Computed values

Task: estimate the DFT (r2SCAN) result for MgBe3O4 [P-43m, no. 215].
Answer: mass density 3.00 g/cm^3, energy relative to competing phases 176 meV/atom and E_coh 5.86 eV per atom